Computed values

PBEsol run on Si supercell containing 2 additional O (structure 762746) finished: energy relative to the starting structure = -0.39 eV